Tm₆Ni₂Sn [Immm, No. 71]
functional: GGA-PBE
mean atomic volume: 24.3 Å3/atom

Si2SnGe [P31m], -3% biaxial strain in the (0001) plane
functional: GGA-PBEsol
mean atomic volume: 22.8 Å3/atom

HfGeSiO₆ [P2, No. 3]
functional: HSE
computed minimum vertical band gap: 6.329 eV

AuGa3 [Amm2], +4.5% biaxial strain in the (001) plane
functional: GGA-PBE
DOS near EF (about ±0.2 eV): 0.373 states/eV per atom

KLaSi₄ [Pmmm, No. 47], +3% (100) biaxial strain, out-of-plane dimension fixed
functional: GGA-PBE
remark: doubtful
energy difference ΔE with respect to the unstrained lattice: 10.59 meV atom⁻¹

In3P2As [Pmm2]
functional: GFN1-xTB (tight binding)
mean atomic volume: 27.0 Å3/atom

BaSrCl₄ [P4/mmm, No. 123]
functional: GW (G0W0 from PBE)
computed bandgap energy: 7.53 eV

CrNbCN [R3m]
functional: GGA-PBE
E_f: -0.51 eV atom⁻¹